Simulation summary

the elementary step Ru(acac)2(CO)$_{2}$(ads) → Ru(CH$_{3}$C(O)CHC(CH$_{2}$)O)(acac)(CO)$_{2}$(ads) + H(ads) on NH-precovered Ru(0001) (5.7 NH/nm²) (1.59 nm² cell, acac: acetylacetonate) was studied in r2SCAN+rVV10//rev-vdW-DF2 (remark: the same calculation in rev-vdW-DF2 missed its lab check on clean surfaces' barriers; any barrier to entering the layer is left out), where its energy of the transition state relative to the gas-phase reactant equals -2.85 eV.